DFT results

| compound | symmetry | system | method | result |
|---|---|---|---|---|
| IrSbS | Pca2₁, no. 29 | (100)-oriented surface, 9.0 Å thick | PBEsol | surface energy 1.34 J/m2 |
| L12 NbRu₃ | - | Al dopant on a Nb site (Al_Nb), doped with 25% aluminum | PBEsol | density of states within about 0.4 eV of the Fermi level 1.156 states/eV per atom |